Computed values

HSE06 hybrid DFT gives CuAl2S4 (P-42m, no. 111) a calculated energy band gap of 0.0 eV.
r2SCAN meta-GGA gives Ti4RhIr2 (R-3m) a mean Bader charge on titanium atoms of 1.47 e, a mean Bader charge on rhodium atoms of -1.11 e and a mean Bader charge on iridium atoms of -2.38 e.
r2SCAN meta-GGA predicts that GaNb2F11 (Ibam, no. 72) has an effective hole mass along the crystallographic c axis of 1.6 m₀, a b-axis hole mass m_h,b of 4.3 m₀ and a hole eff. mass (a direction) of 7.0 m₀.
r2SCAN meta-GGA predicts that MgV4GaC2 (P-6m2, no. 187) has a R(450 nm) of 49 %, a R(550 nm) of 51 %, a R(633 nm) of 51 % and a R(650 nm) of 51 %.
r2SCAN meta-GGA gives Cr4Mn2Zn3C3 (C2/c, no. 15) a mean Bader atomic volume of chromium of 10.1 Å3, a mean Bader atomic volume of manganese of 10.7 Å3, a mean Bader atomic volume of zinc of 16.4 Å3 and a mean Bader atomic volume of carbon of 9.9 Å3.
r2SCAN+U predicts that Cu2Co(AsO4)2 (P-1) has an atomic volume of 12 Å³/atom.
r2SCAN meta-GGA predicts that Ta2Rh4Zn3 (C2/m, no. 12) has an atomic volume of 14 Å³/atom.
r2SCAN meta-GGA predicts that MnCN2 (R-3m, no. 166) has a m_n* parallel to the (001) plane of 1.3 m₀ and an electron effective mass m_e* along the c direction of 2.2 m₀.
r2SCAN+rVV10 shifted to the HSE06 gap predicts that Ba3B2Se6 (C2/m) has a calculated absorption onset relative to the band gap of 0.15 eV, a photon energy hν at the 10 per micron onset of direct absorption of 3.38 eV, a coefficient of direct absorption for 589 nm light of 0.00 per μm and an ideal solar cell efficiency for a 0.5 μm thick absorber with direct absorption only of 7.7 %.
r2SCAN+U gives Cs4UGe8O20 (P21/c) a magnetic moment at the U site of 1.66 μ_B.
r2SCAN meta-GGA predicts that LaYGa3 (Cmcm, no. 63) has a resistivity × MFP, worst axis of 63.8 ×10⁻¹⁶ Ω m².
r2SCAN meta-GGA predicts that DyPdAl (Pnma) has an absolute value of the nuclear quadrupole coupling constant of aluminum of 4.23 MHz and a highest-frequency Al NQR line of 1.19 MHz.
r2SCAN meta-GGA gives Sr3Co2Sn7 (Cmmm, no. 65) an atomic volume of 26 Å³/atom.
r2SCAN meta-GGA predicts that TiFe4Rh (F-43m, no. 216) has an imaginary dielectric function ε_2 (interband only) at 3 eV of 17 and an imaginary dielectric function ε_2 (interband only) at 5 eV of 7.1.
r2SCAN meta-GGA predicts that K3Ce2NpN6 (C2/m, no. 12) has a hole eff. mass (a direction) of 1.5 m₀, a b-axis hole mass m_h,b of 1.6 m₀ and an effective mass of holes along c* of 20 m₀.
r2SCAN meta-GGA gives PrBO3 (Pnma, no. 62) a zz component of the B electric-field-gradient tensor in its principal axis system of 2.73 ×10²¹ V/m², an electric field gradient asymmetry η at the boron nucleus of 0.04, an absolute value of the nuclear quadrupole coupling constant of boron of 2.68 MHz and a highest-frequency B NQR line of 1.34 MHz.
r2SCAN+rVV10 predicts that Cs8O3I2 (C2/m, no. 12) has a Cs–O nearest-neighbor distance of 2.77 Å and a Cs–I nearest-neighbor distance of 3.80 Å.
r2SCAN meta-GGA gives Hf6SnSb2 (P-62m, no. 189) an imaginary dielectric function ε_2 (interband only) at 3 eV of 8.5 and an imaginary dielectric function ε_2 (interband only) at 5 eV of 7.7.
r2SCAN meta-GGA predicts that SrIrGa2 (Cmcm, no. 63) has an absorption cross section per unit volume of a small sphere in water from 400 to 700 nm of 26 μm²/μm³ and an absorption cross section per unit volume of a small sphere in water from 700 to 1350 nm of 6.0 μm²/μm³.
HSE06 hybrid DFT gives AgAuV2S4 (P-3m1) a calculated E_g^dir of 0.24 eV and a calculated band-gap energy (incl. SOC) of 0.24 eV.
r2SCAN meta-GGA predicts that Au2AgGe (P4/mmm, no. 123) has a DOS(E_F) (with SOC) of 0.30 per eV per atom.
r2SCAN meta-GGA gives Sc3Co2Ni (P4/mmm, no. 123) an atomic volume of 16 Å³/atom.
r2SCAN meta-GGA predicts that FeRu5Al4 (P4/mmm, no. 123) has a compression modulus of 224 GPa.
r2SCAN+rVV10 shifted to the HSE06 gap gives HfNBr (Pmmn, no. 59) a refractive index for 589 nm light polarised parallel to the a-axis of 2.46, a real part of the refractive index for E ∥ b at 589 nm of 2.34 and a refractive index n in the crystallographic c direction at λ = 589 nm of 2.16.